First-principles data

We ran ωB97M-V//ωB97X-D3(BJ) on the complex of MoO$_{2}$F with SiCl$_{3}$F produced in the gas-phase abstraction reaction between MoO$_{2}$F$_{2}$ and SiCl$_{3}$ (S = 1/2) (remark: not checked against measurements) and found that its enthalpy relative to the separated reactants at 298 K is -124.1 kJ/mol.
When the reactant complex of the gas-phase abstraction Al(CH3CH(CH3)O)(CH3)2 + NH2 → Al(CH3CH(CH2)O)(CH3)2 + NH3 (S = 1/2) is calculated with PBE0-D3(BJ)//ωB97X-D3(BJ) (remark: not checked against measurements), the enthalpy relative to the separated reactants at 298 K is -121.4 kJ/mol.